Calculated properties

compound & symmetry & system & method & remark & result \\
\hline
one lithium atom on a suspended hexagonal BN single layer with one nitrogen monovacancy & - & - & r2SCAN+rVV10 & this method missed its lab check & binding energy at the most stable site, relative to the free atom (positive = bound) 1.46 eV; ETS (through-sheet penetration, free atom = 0) 1.51 eV; adsorption energy at the most stable site relative to bulk Li, negative if more stable than the bulk 0.16 eV; energy of the penetration transition state referenced to bulk Li 3.13 eV; energy relative to an adatom on the pristine sheet at its deepest site -1.32 eV; saddle-point energy for permeation through the sheet, relative to an adatom on the pristine sheet 1.65 eV \\
individual Ti atom on a free-standing 1H-MoS2 membrane with a defect cut from its upper face by removing one Mo and three S atoms bonded to it & - & - & r2SCAN+rVV10 & this method missed its lab check & binding energy at the most stable site, relative to the free atom (positive = bound) 7.03 eV; adsorption energy at the most stable site relative to bulk Ti, negative if more stable than the bulk -2.15 eV; energy relative to an adatom on the pristine sheet at its deepest site -4.59 eV \\
CuAl2 & I4/mcm & Ti-C pair (Ti on Al's site and interstitial C), θ phase structure, 96-site supercell, 4.62 Å apart, sharing 1 host neighbour, C beside 4 Al & RPBE on rescaled r2SCAN geometries & not checked against measurements; the interaction reaches far, so further shells and periodic images may matter & binding energy Eb (positive values indicate an attractive interaction) 0.133 eV \\
one Cu atom on free-standing pristine monolayer 1T-HfS2 & - & - & RPBE on r2SCAN+rVV10 geometries & the same calculation in r2SCAN+rVV10 missed its lab check & binding energy at the most stable site, relative to the free atom (positive = bound) 1.96 eV \\